Computed values

| Formula | Symmetry | Theory | Formation energy [eV/atom] |
|---|---|---|---|
| WNb2CN2 | Amm2 | SevenNet-l3i5 (machine-learned potential) | -0.5 |